Computed values

Compound & Case & Functional & Br–Zn distance to the 3 nearest Zn neighbors [Å] & Br–Zn bond-stretching force constant (3 nearest Zn neighbours) [eV/Å²] & Interatomic distance r(Br–Zn) to the 4th closest Zn atom [Å] & k$_{stretch}$(Br–Zn) for the 4th nearest Zn [eV/Å²] \\
\hline
OZn & O-site Br, charge state +1 & hybrid DFT (HSE06) & 2.43 & 4.3 & 2.50 & 3.0 \\